DFT results

When V2CuPd5 [I4/mmm] is calculated with PBEsol, the formation energy from the elements is -0.21 eV atom⁻¹.
We ran GAM on cubic RbPN2 [Fd-3m] (remark: doubtful) and found that its m_h* (harmonic average over directions) is 0.744 m0.
When Ti3Ir2NiZn3 [P-62m] is calculated with r²SCAN, the room-temperature resistivity is 123.1 micro-ohm cm.
We ran SCAN+rVV10 on YTeI [Pmmn] (remark: doubtful) and found that its m_h* (harmonic average over directions) is 0.457 m0.